InGa2P2Sb in Imm2, orthorhombic by PET-MAD-S 1.6 (machine-learned potential) -> volume per atom 24.4 Å^3/atom